Calculated properties

| formula | symmetry | system | method | remark | result |
|---|---|---|---|---|---|
| Pd-Au-In compound Pd$_6$Au$_5$In | Immm | (001) slab, 6.2 Å film | PBEsol | doubtful | density of states within about 0.2 eV of the Fermi energy 0.512 states/eV per atom |
| La2PTe | R3m | - | r2SCAN+SOC | - | density of states within about 0.2 eV of the Fermi energy 0.623 states/eV per atom; mean Fermi speed 3.170 10⁵ m/s |
| rhodium palladium arsenide RhPdAs | - | slab model of the (10$\bar{1}$0) surface, about 11 Å thick (on the ordered crystal's own axes) | PBEsol | - | density of states within about 0.2 eV of the Fermi energy 0.410 states/eV per atom |
| Fe-Pd-Ni compound Fe$_4$PdNi$_7$ | P$\bar{1}$ | (001) slab, 6.1 Å film | r²SCAN | - | density of states within about 0.2 eV of the Fermi energy 0.801 states/eV per atom; spin polarization ratio near the Fermi energy -62.53 %; largest on-site spin moment 3.289 μ_B |